Computed values

We ran MACE-MPA-0+D3(BJ) (machine-learned potential) on ScGaAl2O6 [#146] and found that its formation energy per atom is -3.04 eV per atom. We ran GGA-PBEsol on BaSrHf2O6 [#123] (+3% isotropic strain within the (001) plane) and found that its average volume per atom is 14.7 Å^3/atom. We ran GGA-PBEsol on pyrochlore Y2Mn2O7 ((001)-plane biaxial strain: +1.5%, cell clamped out of plane) and found that its highest spin magnetic moment among all atomic sites is 2.801 μB, its elastic strain energy is 6.739 meV per atom and its mean in-plane stress σ∥ (positive = tensile) is 6.885 GPa. We ran revPBE on D022 Mn3Ga [I4/mmm] (+3% uniaxial strain along [100]) and found that its net magnetic moment μ is 0.40 μB/atom. Experimentally, unstrained Mn3Ga (tetragonal D0_22, I4/mmm) has a saturation moment per atom of 0.25 μB (approximate value).